Within DFT (r2SCAN), orthorhombic Cu₂Ni (space group Cmcm, #63) is found to have an average DOS within approximately ±0.2 eV of the Fermi level of 0.506 states/eV per atom, a shear modulus (VRH average) of 70.31 GPa, a Hill Young's modulus EH of 187.2 GPa, a Poisson's ratio from the Hill-averaged bulk and shear moduli of 0.331, a speed of sound (longitudinal, polycrystalline) of 5.469 km/s and a speed of sound (shear waves, polycrystal) of 2.746 km/s.
Cs2NaZnF6 (space group Fm-3m) (+1% biaxial strain in the (111) plane) was studied in DFT (LDA) (remark: doubtful: the average over energy may be far from the value at the Fermi level itself, and can even change the other way), where its average DOS within approximately ±0.2 eV of the Fermi level equals 0.965 states/eV per atom.
orthorhombic Zr₄MoCN₄ (space group Imm2, #44) was studied in DFT (PBEsol), where its average DOS within approximately ±0.2 eV of the Fermi level equals 0.375 states/eV per atom.
orthorhombic CTe₂ (space group Cmce, #64) (at 2 GPa) was studied in HISS, where its average DOS within approximately ±0.2 eV of the Fermi level equals 0.027 states/eV per atom.
tetragonal Ni₃B₂ (space group P4/mbm, #127) (at 6 GPa) was studied in DFT (LDA), where its average DOS within approximately ±0.2 eV of the Fermi level equals 0.632 states/eV per atom.
monoclinic AuPTe₂ (space group Pm, #6) was studied in PBEsol+D3(BJ), where its average DOS within approximately ±0.2 eV of the Fermi level equals 0.368 states/eV per atom and its Fermi-surface average of vF equals 5.158 10⁵ m/s.
Within HISS, orthorhombic YP (space group Cmcm, #63) is found to have an average DOS within approximately ±0.2 eV of the Fermi level of 0.024 states/eV per atom.
monoclinic Fe₃Co₂ (space group C2/c, #15) was studied in hybrid DFT (HSE06), where its average DOS within approximately ±0.2 eV of the Fermi level equals 0.803 states/eV per atom.